Simulation summary

## Ti2SiGeO8 in I-4m2
r²SCAN results
mean electron mass: 3.62 m_e

## K2SeS in P63mc, +3% biaxial strain in the (0001) plane
r²SCAN results
strain normal to the (0001) plane: -2.326 %